Simulation summary

optPBE-vdW gives Zn substituting for Au (6-fold site) in Au7CuIn2Sb2 (space group #69) (1 out of 14) (remark: doubtful) a DOS near EF (about ±0.4 eV) of 0.442 states/eV per atom. AM05 gives PdAuAg6 (space group #187) a DOS near EF (about ±0.4 eV) of 0.282 states/eV per atom. r²SCAN+rVV10+SOC predicts that MgRh3In2 (space group #164) has a DOS near EF (about ±0.4 eV) of 0.278 states/eV per atom. r²SCAN+SOC predicts that a neutral Ag vacancy in CaLa2Ag6 (space group P6/mmm) (27-atom cell) has a DOS near EF (about ±0.4 eV) of 0.671 states/eV per atom. DFT (PBEsol) gives C substituting for N (site 2 of 6) in ordered Zr0.5Ti0.5N (space group #156) (16.7% C-doped) a DOS near EF (about ±0.4 eV) of 0.339 states/eV per atom. DFT (PBEsol) gives Zr2Mo2C3 (space group #160) a DOS near EF (about ±0.4 eV) of 0.542 states/eV per atom. OFR2 predicts that Hf6NO (space group R-3) has a DOS near EF (about ±0.4 eV) of 0.524 states/eV per atom. r²SCAN+rVV10 predicts that Ta substituting for Mo in Ti2WMoTe8 (space group #25) (1 out of 4) has a DOS near EF (about ±0.4 eV) of 0.625 states/eV per atom. HISS predicts that LaRu4Cu3O12 (space group Im-3) has a DOS near EF (about ±0.4 eV) of 0.322 states/eV per atom. HSE06 hybrid DFT gives Mg substituting for In in ScIr2In (space group Fm-3m) (1 in 8) a DOS near EF (about ±0.4 eV) of 0.105 states/eV per atom. rSCAN predicts that a neutral Nb-on-Hf antisite (site 1 of 3) in Hf3NbC2Si2 (space group #156) (32-atom simulation cell) has a DOS near EF (about ±0.4 eV) of 0.378 states/eV per atom. DFT (PBEsol) predicts that a neutral Au monovacancy (site 2 of 5) in TiAu9 (space group #12) (30-atom simulation cell) has a DOS near EF (about ±0.4 eV) of 0.461 states/eV per atom. DFT (PBEsol) gives V3W2Al (space group P4/mmm) (remark: doubtful: the average over energy may be far from the value at the Fermi level itself, and can even change the other way) a DOS near EF (about ±0.4 eV) of 0.848 states/eV per atom. DFT (PBEsol) predicts that Ti5Ta5Si6 (space group #38) has a DOS near EF (about ±0.4 eV) of 0.716 states/eV per atom. HSE12 gives Ir substituting for Ge in L12 Fe3Ge (1 out of 8) a DOS near EF (about ±0.4 eV) of 0.321 states/eV per atom, a DOS spin polarization near EF of -34.55 %, a M_tot per cell of 75 μ_B and a maximum local spin moment of 3.312 μ_B. r²SCAN+rVV10 predicts that a neutral Sn interstitial in MgFeSn2O6 (space group R3) (40-atom cell) has a DOS near EF (about ±0.4 eV) of 0.106 states/eV per atom, a DOS spin polarization near EF of -95.26 %, a M_tot per cell of 16 μ_B and a maximum local spin moment of 3.506 μ_B. WC gives VGa2 (space group #70) a DOS near EF (about ±0.4 eV) of 0.756 states/eV per atom. r²SCAN+SOC predicts that Ti substituting for Y (3-fold site) in Y3InN2 (space group #194) (1 out of 18) has a DOS near EF (about ±0.4 eV) of 0.327 states/eV per atom. DFT-LDA gives a neutral Zr-on-Al antisite (next to 5 Al, 8 Cu and 1 Zr) in ZrCu7Al5 (space group Cm) (26-atom cell) a DOS near EF (about ±0.4 eV) of 0.349 states/eV per atom. DFT-LDA predicts that Ta substituting for Nb in Nb6MoRu (space group #200) (1 out of 24) has a DOS near EF (about ±0.4 eV) of 1.007 states/eV per atom. r2SCAN meta-GGA predicts that MgZr3 (space group #123) has a DOS near EF (about ±0.4 eV) of 0.924 states/eV per atom. WC gives Sb substituting for Si (site 1 of 3) in β′-Mg9Si5 (1 out of 10) a DOS near EF (about ±0.4 eV) of 0.174 states/eV per atom. DFT (PBEsol) predicts that a neutral Pd-on-Zn antisite in ScPdAuZn (space group #216) (32-atom simulation cell) has a DOS near EF (about ±0.4 eV) of 0.483 states/eV per atom. optB88-vdW predicts that VNi2Si3 (space group #115) has a DOS near EF (about ±0.4 eV) of 0.635 states/eV per atom.